Calculated properties

In the lab, SiO2 (amorphous) shows an electron affinity of 0.9 eV (298 K). The (101) surface of alpha-cristobalite SiO2 (P41212) (8.0 Å film) was studied in DFT-PBE, where its EA equals 3.01 eV.
Within DFT-PBEsol, a (100) slab of Ba$_{2}$PbAs$_{2}$ (Cmc2$_{1}$, no. 36) (film 6.7 angstroms in thickness) is found to have an EA of 3.00 eV.
Within DFT-PBEsol, a (11$\bar{2}$0) slab of GaAlNP (P3m1, no. 156) (film 3.5 angstroms in thickness) is found to have an EA of 3.22 eV.
A sheet of Sc2SeTe2 was studied in DFT-PBE (remark: doubtful), where its EA equals 4.68 eV.